{"compound": "(111)-oriented silicon in which every top surface atom carries one H atom", "system": "etch step (*Si)3Si• + CH3F(g) → (*Si)3SiF + CH3(g) (the dangling bond taking F from CH3F), 1.15 nm² cell", "method": "r2SCAN+rVV10", "remark": "its k-points omit Γ, so the gap may be too wide", "bottom of the slab's unoccupied states relative to vacuum at the end of the step, with any evolved gas removed [eV]": -3.83}
{"compound": "bilayer of WSSe (Se-W-S from the bottom) on MoSSe (S-Mo-Se from the bottom) sliding from AbA BaB to AbA CbC stacking", "system": "sites lettered from the bottom, anions in capitals, strained to a common lattice", "method": "rev-vdW-DF2", "remark": "not checked against measurements", "in-plane lattice constant [Å]": 3.231, "change in the electrostatic potential step (top vacuum minus bottom vacuum) [mV]": -4.2, "out-of-plane 2D switchable polarisation (magnitude of ΔPz/2) [pC/m]": 0.019}
{"compound": "CH3CH(CH)NC(CH3)NCH(CH3)CH3/Co(0001) adsorption system", "method": "RPBE//rev-vdW-DF2", "remark": "the same calculation in rev-vdW-DF2 missed its lab check", "energy of formation from CH4(g), NH3(g) and H2(g) [eV]": 10.06}
{"compound": "bare NiAl(110)", "system": "C atom (bonded to 3 H and C) of intact adsorbed EtSH, coverage 1.08 per nm²", "method": "r2SCAN ΔSCF on r2SCAN+rVV10 geometries", "remark": "its lab check passed, but had no case like this; the hole is probably overscreened in this small cell; a charge-transfer final state, so the main line may lie higher", "EB(C 1s) (EF = 0, calibrated to one experimental line) [eV]": 285.92}